{"formula": "TlBiSe2 (thallium bismuth diselenide)", "sg": "R-3m", "xc": "PBE", "calculated direct band gap [eV]": 0.183}
{"formula": "Ge1 O8 Sn3", "sg": "R-3", "xc": "HSE06@PBE", "calculated direct band gap [eV]": 1.966}
{"formula": "Br4 C1 Cd4", "sg": "I4/mmm", "case": "in the Cd4CCl4 lattice", "xc": "r2SCAN", "calculated direct band gap [eV]": 1.295}
{"formula": "Hf1 Pt1 S2 Se2", "case": "atomically thin sheet", "xc": "HSE06", "calculated direct band gap [eV]": 1.669}